Calculated properties

compound & symmetry & functional & remark & ΔE$_{mix}$ vs. C2 Zn$_2$Sn$_2$PAs$_3$ and C2 Zn$_2$Sn$_2$NAs$_3$ [meV atom⁻¹] \\
\hline
Zn$_4$Sn$_4$PNAs$_6$ & P1, #1 & PBEsol+D3(BJ) & doubtful: it includes the strain energy of another functional's geometry & 13.79 \\